| Formula | Symmetry | Case | Method | Result |
|---|---|---|---|---|
| Pd2MgAs(001) surface | Pnma, orthorhombic | 11.2 Å film | HSEsol | work function Φ 4.6 eV |
| MoVTi6C4 | R3m, rhombohedral | neutral interstitial vanadium, 24-atom cell | HSE12s | electronic density of states near the Fermi level (within about 0.4 eV) 0.459 states/eV per atom |